## rhodium gold zinc telluride Rh₆Au₂Zn₆Te (#115)
r²SCAN results
formation energy: -0.30 eV per atom

## Cs (#229), no spin
r²SCAN+rVV10 results
formation energy: 0.00 eV per atom

## Mo₆LaSe₆S₂ (#148)
PBEsol results
formation energy: -0.87 eV per atom

## Ti₉CsC₆O₆ (#12)
r²SCAN results
formation energy: -1.94 eV per atom

## potassium niobium selenide K₂Nb₃Se₆ (#193)
PBEsol results
formation energy: -1.08 eV per atom

## Pt₂GeAsS₂ (#4)
r²SCAN results
formation energy: -0.55 eV per atom

## niobium cobalt silicide NbCoSi₂ (#55)
r²SCAN results
formation energy: -0.58 eV per atom

## Mg₄ON₂ (#227)
r²SCAN+rVV10 results
formation energy: -1.44 eV per atom

## SbTe₅ (#20)
r²SCAN+rVV10 results
formation energy: -0.01 eV per atom

## cesium magnesium oxide Cs₂MgO₂ (#72)
HSE06 results
formation energy: -1.61 eV per atom

## Sr₈Ca₈Y₇Ru₈O₄₈B (#1)
r²SCAN results
formation energy: -2.66 eV per atom

## Al₂LaCaO₅F (#36)
r²SCAN results
formation energy: -3.54 eV per atom

## Co₈Mo₆WTiSi₈ (#6)
r²SCAN results
formation energy: -0.46 eV per atom

## lithium magnesium tantalum oxide Li₃Mg₂TaO₆ (#70)
r²SCAN results
formation energy: -2.81 eV per atom

## Gd6O(CO3)6(OH)4 (P3)
r²SCAN results
formation energy: -2.37 eV per atom

## Ti₈C₃N₄ (#166)
r²SCAN results
formation energy: -1.50 eV per atom